Computed values

IrCa in I4$_{1}$/amd, no. 141 by DFT-r2SCAN => shear modulus 38 GPa, Young's modulus 100 GPa
Ba2TaSb3 in Pnma by DFT-r2SCAN => shear modulus 17 GPa, Young's modulus 43 GPa
K4Sc14Se21 in C2/m by DFT-r2SCAN => shear modulus 25 GPa, Young's modulus 62 GPa
Rb3Sc8S12 in C2/m by DFT-r2SCAN => shear modulus 43 GPa, Young's modulus 106 GPa
Ag$_{14}$Pt$_{8}$F in P2/m, no. 10 by DFT-r2SCAN => shear modulus 40 GPa, Young's modulus 109 GPa
α-V$_{2}$O$_{5}$ by r2SCAN+U+rVV10 => shear modulus 40 GPa, Young's modulus 102 GPa
WNiPt in C2/c by DFT-r2SCAN => shear modulus 120 GPa, Young's modulus 316 GPa
Ag$_{2}$BaSiSe$_{4}$ in I222, no. 23 by r2SCAN+rVV10 => shear modulus 17 GPa, Young's modulus 45 GPa
Al$_{2}$Ni$_{3}$Ge in P4/mmm, no. 123 by DFT-r2SCAN => shear modulus 51 GPa, Young's modulus 139 GPa
ThAcB$_{4}$C$_{2}$ in R$\bar{3}$m, no. 166 by DFT-r2SCAN => shear modulus 113 GPa, Young's modulus 271 GPa
ordered Ta$_{1.5}$Nb$_{0.5}$Ni in Fmm2, no. 42 by DFT-r2SCAN => shear modulus 90 GPa, Young's modulus 238 GPa
GaAlB$_{2}$O$_{6}$ in P2/c, no. 13 by DFT-r2SCAN => shear modulus 133 GPa, Young's modulus 333 GPa
Al$_{4}$Zn in R$\bar{3}$m, no. 166 by DFT-r2SCAN => shear modulus 34 GPa, Young's modulus 91 GPa
W$_{3}$Hf$_{5}$O$_{19}$ in P$\bar{1}$, no. 2 by DFT-r2SCAN => shear modulus 50 GPa, Young's modulus 137 GPa
CdMgCa$_{3}$O$_{5}$ in Cm, no. 8 by DFT-r2SCAN => shear modulus 77 GPa, Young's modulus 192 GPa
Cd$_{3}$SbI$_{3}$ in Cmc2$_{1}$, no. 36 by r2SCAN+rVV10 => shear modulus 7 GPa, Young's modulus 19 GPa
RbKPdTeO5 in P-1 by DFT-r2SCAN => shear modulus 14 GPa, Young's modulus 38 GPa
WCs$_{3}$AsSe$_{3}$ in Pnma, no. 62 by DFT-r2SCAN => shear modulus 6 GPa, Young's modulus 15 GPa
Pt$_{2}$RhMg$_{2}$ in I4/mmm, no. 139 by DFT-PBEsol => shear modulus 66 GPa, Young's modulus 174 GPa
CaB$_{2}$O$_{6}$H$_{4}$ in C2/c, no. 15 by DFT-r2SCAN => shear modulus 42 GPa, Young's modulus 106 GPa
Cd2PI in Pna21 by DFT-r2SCAN => shear modulus 11 GPa, Young's modulus 30 GPa
KNbO2 in P-62m by DFT-r2SCAN => shear modulus 74 GPa, Young's modulus 186 GPa
Zr3PbSnC2 in P2/m by DFT-r2SCAN => shear modulus 71.8 GPa, Young's modulus 180 GPa
Mo$_{3}$Se$_{3}$I in R$\bar{3}$, no. 148 by DFT-r2SCAN => shear modulus 26 GPa, Young's modulus 65 GPa